First-principles data

Si2H6 adsorbed on Ru(10-15) with an Si precoverage of 5.9 nm⁻², 1.35 nm² of surface per periodic cell by optB88-vdW//rev-vdW-DF2 (remark: the same calculation in rev-vdW-DF2 missed its lab check on clean surfaces; an adsorbate has partly split; an adsorbed state may be short-lived; it may split as it lands) => adsorption energy (negative values indicate binding) -3.11 eV
MoOF4 adsorbed on Mo(110) with an B precoverage of 23.2 nm⁻², 1.12 nm² of surface per periodic cell by rev-vdW-DF2 (remark: this method missed its lab check on clean surfaces) => adsorption energy (negative values indicate binding) -0.58 eV